amorphous HfAl2O5, reaction Hf-O + HCl → Hf-Cl + H-O of one molecule with one Hf-O bond, at one 2.11 Å bond picked as typical, with the attacked Hf bonded to 7 O, and the leaving O to 2 Al and 1 Hf at angles of 100° and 101° to the bond, before the molecule comes; r2SCAN+rVV10 (remark: a learned potential made the glass); Bader charge on the attacked Hf atom 2.63 e; leaving O Bader charge -1.53 e